Calculated properties

Task: estimate the PBEsol (partly with r2SCAN force constants) + T-matrix result for substitutional vanadium on the C site in 4H-silicon carbide (4H polytype, quasi-cubic C site, neutral charge state with 3 unpaired electrons, V relaxed off-site into an interstitial–vacancy-like pair) (remark: not checked against measurements; leaves out scattering by the defect's spin or reorientation; from a small supercell, whose images affect the defect strongly).
Answer: phonon frequency at the scattering resonance 5.0 THz